{"formula": "As4 Ga3 In2 N1", "sg": "R3m", "case": "biaxially strained by +2% in the (0001) plane", "xc": "r²SCAN", "energy relative to the unstrained structure [meV atom⁻¹]": 8.523, "average in-plane stress (σ_xx + σ_yy)/2 (tensile > 0) [GPa]": 2.961}